When Mg₅Zn(110) (P4/mmm) (film 11.2 angstroms in thickness) is calculated with r²SCAN, the electronic density of states near the Fermi level (within about 0.2 eV) is 0.464 states/eV per atom.